First-principles data

| Compound | Symmetry | Functional | Remark | Mixing energy relative to AuPS2 and AuPSe2 in the Cm structure [meV atom⁻¹] |
|---|---|---|---|---|
| Au2P2Se3S | P1 | DFT (LDA) | doubtful: it includes the strain energy of another functional's geometry | 11.45 |